Relaxed structures from a DFT study of the recoil ejection of H3O from the surface of α-cristobalite SiO2(101) with 4.9 single silanols per nm², then modified (added HCl: 2.5 per nm²)

They can include metastable forms, forms that only their symmetry keeps from distorting, and reference structures, such as a clean host or a free molecule. Many lattices were held, and may come from another functional. Learned potentials proposed many of the starting structures, and made any amorphous part.

A slab (4 Cl, 20 H, 64 O and 32 Si atoms), relaxed in r2SCAN with the first 40 atoms held:
120
Lattice="12.8567 0 0 -2.0524 12.6918 0 0 0 25.4" pbc="T T F"
H 7.08 2.814 2
H 3.353 5.987 2
H -0.375 9.16 2
H 8.755 12.333 2
H 1.73 0.184 2.474
H 10.859 3.357 2.474
H 7.132 6.53 2.474
H 3.405 9.703 2.474
O 5.86 1.102 3.332
O 2.133 4.275 3.332
O 11.262 7.448 3.332
O 7.535 10.621 3.332
Si 6.589 2.542 3.355
Si 2.862 5.715 3.355
Si -0.866 8.888 3.355
Si 8.264 12.061 3.355
Si 2.254 0.295 3.843
O 9.267 0.518 3.773
Si 11.383 3.467 3.843
O 5.539 3.691 3.773
Si 7.656 6.64 3.843
O 1.812 6.864 3.773
Si 3.929 9.813 3.843
O 10.941 10.037 3.773
O 0 2.816 3.898
O 9.129 5.989 3.898
O 5.402 9.162 3.898
O 1.675 12.335 3.898
Si 5.232 0.017 4.345
O 2.383 1.84 4.29
Si 1.505 3.19 4.345
O 11.512 5.013 4.29
Si 10.634 6.363 4.345
O 7.785 8.186 4.29
Si 6.907 9.536 4.345
O 4.058 11.358 4.29
O 7.806 2.577 4.414
O 4.078 5.75 4.414
O 0.351 8.923 4.414
O 9.481 12.096 4.414
Si 10.775 11.235 4.845
Si 9.107 1.72 4.853
O 10.409 2.672 4.856
Si 5.383 4.894 4.853
O 6.676 5.856 4.855
Si 1.644 8.062 4.852
O 2.949 9.017 4.86
O -0.777 12.189 4.861
O 5.233 0.613 5.849
O 10.672 7.032 5.808
O 6.896 10.15 5.85
O 1.505 3.773 5.856
O 1.442 7.477 6.345
O 10.55 10.633 6.323
O 8.948 1.159 6.361
O 5.268 4.324 6.362
O 9.402 5.279 7.248
Si 10.094 6.739 7.279
Si 4.691 0.411 7.351
Si 0.979 3.577 7.368
O 5.555 8.527 7.396
Si 6.376 9.921 7.36
O 0.253 2.142 7.513
O 1.886 11.677 7.459
O 3.684 1.604 7.743
O -0.053 4.752 7.75
O 9.013 7.866 7.683
Si -1.711 10.763 7.818
O 5.375 11.105 7.823
Si 9.542 1.332 7.861
Si 5.832 4.52 7.871
O 3.481 6.973 7.948
Si 2.005 7.627 7.854
O -0.227 10.12 7.855
O 10.996 0.652 7.996
O 7.311 3.92 8.074
O -1.552 12.308 8.248
O 9.692 2.882 8.276
O 5.906 6.086 8.273
O 11.294 6.814 8.35
O 2.167 9.189 8.252
O 5.924 0.493 8.395
O 2.222 3.665 8.404
Si 8.857 4.261 8.387
Si 4.975 7.39 8.375
O 7.593 9.916 8.416
Si 1.25 10.506 8.365
Si 12.513 0.974 8.453
Si 3.518 2.802 8.819
Si -0.301 5.935 8.839
Si 8.88 9.013 8.824
O 10.175 9.982 8.835
Si 5.169 12.338 8.842
O 8.525 0.586 8.872
O 4.827 3.737 8.854
O 1.018 6.875 8.878
O 9.029 4.943 9.852
O 12.609 1.33 10.037
H 9.926 5.003 10.222
O 3.333 2.155 10.306
O -0.749 5.357 10.277
Cl 4.989 8.075 10.292
O 8.695 8.385 10.296
Cl 1.181 11.092 10.304
H 0.023 2.205 10.388
H 8.541 7.439 10.4
O 4.79 11.871 10.367
H -0.143 4.829 10.838
H 5.27 11.156 10.8
H 2.66 2.598 10.897
H 4.443 1.32 11.075
H 5.611 0.141 11.215
H 0.45 0.428 11.563
O 5.043 0.793 11.701
Cl 1.097 3.442 11.84
H 4.378 0.312 12.396
O 0.706 0.637 12.493
H 0.82 1.651 12.473
H 1.644 0.206 12.798
Cl 1.115 12.358 13.48
